With DFT (r2SCAN), we obtain for tetragonal titanium dioxide (space group P42/mnm) (rutile-type structure, in tension along [001], other stresses relaxed) (remark: not checked against measurements; approximate; only a few wavevectors were tested) a true stress at the first instability (by a soft phonon) of 3.24 GPa and an engineering tensile strain at the first instability of 0.83 %. Calculations on P bound to the Ir vacancy in orthorhombic iridium monosilicide (space group Pnma) (P next to 5 Ir, one Si atom moved from its own site to a site of Ir) with r2SCAN+rVV10 on rescaled r2SCAN geometries (remark: not checked against measurements; the lowest interstitial has a host atom off its site, which may take a high barrier to reach; in the undisturbed crystal it would dissolve less, bind to vacancies more strongly and perhaps move faster) yield a binding energy of interstitial P to the vacancy (positive if they attract, without zero-point energy) of 1.94 eV and a binding energy of interstitial P to the vacancy (positive if they attract, with zero-point energy from r2SCAN) of 1.94 eV. Calculations on the surface reaction Ni(tmeda)Cl2(a) + Al(C2H5)2(a) → Ni(tmeda)Cl(a) + Al(C2H5)2Cl(a) on a slab of Al-terminated NiAl(100) (tmeda: tetramethylethylenediamine) with harmonic transition-state theory on rev-vdW-DF2 (remark: this method missed its lab check on barriers; further bonds break past the saddle) yield a log10 of the forward rate constant in s⁻¹ (200 °C, per site at unit coverages) of 8.8, a log10 of the forward rate constant in s⁻¹ (300 °C, per site at unit coverages) of 9.3, a log10 of the forward rate constant in s⁻¹ (400 °C, per site at unit coverages) of 9.7 and a log10 of the backward rate constant in s⁻¹ (300 °C, per site at unit coverages) of 9.2. With hybrid DFT (HSE06), we obtain for F on O's site next to a vacancy of Mg in MgO (space group Fm-3m) (charge +2, spin 3/2, about C2v symmetry, nucleus: Mg with 6 O at 2.00 to 2.25 Å, 2.25 Å from the atom with the most spin, mean of 2 alike) (remark: HSE06, which gave the structure, may spread the hole too far; the isotropic part lacks core polarization) an isotropic ²⁵Mg hyperfine coupling a of 1.96 MHz and an axial ²⁵Mg hyperfine coupling b (A∥ = a + 2b) of -0.26 MHz. With HISS, we obtain for hydrogen at an interstitial site near the junction of orthorhombic-phase HfO2(100) and amorphous Al2O3 (3.5 Å into the amorphous Al2O3 from interface 1, bonded to 1 O at charge +1, bonded to 2 Al at charge -1) (remark: one site in one model; shallow levels aren't counted; its depth differs with its charge) a stable charge with the Fermi level at the VBM of orthorhombic HfO2 of 1 e and a stable charge with the Fermi level at the CBM of orthorhombic HfO2 of -1 e. Calculations on the ligand transfer F* + BCl3 → Cl* + BFCl2, which hands Cl to a top Sc atom (originally bonded to 5 F; already with 2 Cl in place of as many F) on ScF3(100) (5-fold-coordinated site) (1.62 nm² cell) with rev-vdW-DF2//r2SCAN+rVV10 (remark: not checked against measurements; other bonds change too) yield a reaction energy (from the separated reactants to the separated products) of -0.55 eV, a reaction energy (from the separated reactants to the adsorbed products, before desorption) of -1.56 eV and a desorption energy of the gaseous product of 1.01 eV. With ωB97M-V//ωB97X-D3(BJ), we obtain for the gas-phase reaction Ir(Me-amd)(CO)2 + H → Ir(CH3NC(CH3)NCH2)(CO)2 + H2 (Me-amd: N,N'-dimethylacetamidinate) a Eckart tunneling factor at the highest transition state (100 °C) of 2.8, a Eckart tunneling factor at the highest transition state (200 °C) of 1.9, a Eckart tunneling factor at the highest transition state (300 °C) of 1.6 and a Eckart tunneling factor at the highest transition state (400 °C) of 1.4. With optB88-vdW//rev-vdW-DF2, we obtain for the dissociation of adsorbed HCN into adsorbed CN and H on the Ni/Si-terminated NiSi(111) surface (remark: not checked against measurements) a reaction energy (each species adsorbed separately) of 0.37 eV.